First-principles data

When TmTl (110)/PtSn (10-11) is calculated with r²SCAN+rVV10, the work of separation W_sep is 2.71 J/m², the closest atomic contact across the interface is 2.65 Å and the ΔΦ (film relative to the substrate) is -1.03 eV.
When PbSe (111)/Sb₂Te₃ (0001) is calculated with r²SCAN+rVV10, the work of separation W_sep is 0.320 J/m², the closest atomic contact across the interface is 3.54 Å and the interface dipole potential step ΔV is -0.171 eV.